First-principles data

formula; space group; method; remark; result
BaRhIn4; Pmma; DFT (r2SCAN); -; N(EF) 0.29 per eV per atom
PrPdCd; P-62m; DFT (r2SCAN); -; "width of the hyperbolic frequency range 0.00 eV; mean interband ε″ (800–2500 nm) 39"
Gd2Ti3Ge4; Pnma; DFT (r2SCAN); -; on-site magnetic moment m_Gd 7.12 Bohr magnetons
Zr3Fe2Ir; P4/mmm; DFT (r2SCAN); -; "plasma frequency ωp 4.06 eV; root-mean-square Fermi velocity 4.27 ×10⁵ m/s; ρ0λ product 14.7 ×10⁻¹⁶ Ω m²; lowest free-carrier plasma energy 3.90 eV; largest principal value of ωp 4.14 eV; ρλ product along the best axis 13.6 ×10⁻¹⁶ Ω m²"
BaAgPoF; P4/nmm; r2SCAN+rVV10; -; volume 26 A^3/atom
Y6SnSb5; C2/m; r2SCAN+rVV10; -; "imaginary dielectric function ε2 (interband only) at 3 eV 10; imaginary dielectric function ε2 (interband only) at 5 eV 9.8"
Ag4PdF7; P1; DFT (r2SCAN); -; "4d orbital population per Ag atom (occupied states) 9.8; barycentre of the filled part of the Ag 4d band referenced to the valence band edge Ev -1.49 eV; 4d orbital population per Pd atom (occupied states) 8.3; barycentre of the filled part of the Pd 4d band referenced to the valence band edge Ev -2.07 eV; 2p orbital population per F atom (occupied states) 5.7; barycentre of the filled part of the F 2p band referenced to the valence band edge Ev -4.13 eV"
Sc2Mg3Ga3; Pm; DFT (r2SCAN); -; "3d orbital population per Sc atom (occupied states) 2.1; occupied Sc 3d band center relative to the Fermi level -1.66 eV; 4s orbital population per Ga atom (occupied states) 1.4; occupied Ga 4s band center relative to the Fermi level -6.44 eV; 4p orbital population per Ga atom (occupied states) 2.9; occupied Ga 4p band center relative to the Fermi level -2.61 eV"
CmRhIr; Imma; DFT (r2SCAN); -; "μCm 6.88 Bohr magnetons; on-site magnetic moment m_Rh -0.08 Bohr magnetons; on-site magnetic moment m_Ir -0.11 Bohr magnetons"
CaCu4As2; R-3m; DFT (r2SCAN); -; "Fermi-level DOS projected onto Ca 3d orbitals (per eV per Ca atom) 0.28; Fermi-level DOS projected onto Cu 3d orbitals (per eV per Cu atom) 0.057; Fermi-level DOS projected onto As 4s orbitals (per eV per As atom) 0.010; Fermi-level DOS projected onto As 4p orbitals (per eV per As atom) 0.18"
Ba2PtIn; Amm2; DFT (r2SCAN); -; "Fermi-level DOS projected onto Ba 5d orbitals (per eV per Ba atom) 0.79; Fermi-level DOS projected onto Pt 5d orbitals (per eV per Pt atom) 0.25; Fermi-level DOS projected onto In 5s orbitals (per eV per In atom) 0.025; Fermi-level DOS projected onto In 5p orbitals (per eV per In atom) 1.12"
scandium tantalate; C2/c; r2SCAN+SOC; -; "VB spin splitting 0.00 meV; valence-band spin-splitting constant 0.00 eV Å; SOC-induced conduction-band spin splitting 0.00 meV; SOC-induced spin-splitting parameter α (conduction band) 0.00 eV Å"
C6H10S2; P21/c; r2SCAN+rVV10; -; E(VB) − E(VB−1) 0.00 eV
Ag2ZrSn; P4/mmm; DFT (r2SCAN); -; "main component Vzz of the EFG tensor at Sn 27.1 ×10²¹ V/m²; Sn-site field-gradient asymmetry parameter 0.00"
C6H14ClEuN10O7; P-1; r2SCAN+rVV10; -; "NN H–Cl separation 2.15 angstrom; NN Eu–O separation 2.38 angstrom"
Ti2Ni2Zn; Immm; DFT (r2SCAN); -; "avg. Bader charge (Ti) 1.32 e; avg. Bader charge (Ni) -1.18 e; avg. Bader charge (Zn) -0.28 e"
Nb5W5Mo2; C2/m; DFT (r2SCAN); -; "CIE 1976 lightness 80; CIELAB a* 2; colour coordinate b* 0.00; C* (CIELAB color) 2"
TaRh6Zn5; Cmmm; DFT (r2SCAN); -; N(EF) 0.36 per eV per atom
strontium hexafluorosilicate; Fm-3m; hybrid DFT (HSE06); -; "theoretical Eg^dir 9.31 eV; theoretical band gap including spin-orbit coupling 9.30 eV"
PtAuF6; C2/c; DFT (r2SCAN); -; "on-site magnetic moment m_Pt 0.03 Bohr magnetons; on-site magnetic moment m_Au 0.56 Bohr magnetons"
C6H2BrF3; Pc; r2SCAN+rVV10; -; "me* (DOS) 8.7 m_e; Nc at 300 K 6.4e+20 per cm³; E_CB2 − E_CB1 0.00 eV; hole mass 5.7 m_e; DOS effective mass m*_DOS (holes) 7.7 m_e; VB effective density of states at 300 K 5.3e+20 per cm³"
LaCu2AlSn; P4/nmm; DFT (r2SCAN); -; "plasma frequency ωp 4.73 eV; root-mean-square Fermi velocity 6.56 ×10⁵ m/s; ρ0λ product 15.4 ×10⁻¹⁶ Ω m²; lowest free-carrier plasma energy 4.17 eV; largest principal value of ωp 4.98 eV; ρλ product along the best axis 13.6 ×10⁻¹⁶ Ω m²"
TmInSnCl6; P312; r2SCAN+rVV10; 4f levels left out; "E_hull 53 meV per atom; theoretical density 3.63 g/cm³; formation enthalpy with spin-orbit coupling -1.785 eV/atom"
Li2HgHfF8; I-4; DFT (r2SCAN); -; "conduction-band effective mass parallel to the ab plane 0.98 m_e; c-axis electron effective mass 0.96 m_e"